Simulation summary

Au2 Ir2 Ni1 in R-3m, #166 by r2SCAN+rVV10 → N(E) within ~0.2 eV of EF 0.868 states/eV per atom, spin polarisation in the vicinity of the Fermi level -23.21 %, maximum site-projected spin moment 0.923 μ_B